First-principles data

The (101) facet of Nb5In (space group P4/mmm) (slab thickness = 9.6 Å) was studied in TASK, where its density of states within about 0.2 eV of the Fermi energy equals 0.657 states/eV per atom.

The (100) surface of YRh2B2C (space group I4/mmm) (5.6 Å film) was studied in HSE06, where its density of states within about 0.2 eV of the Fermi energy equals 0.231 states/eV per atom.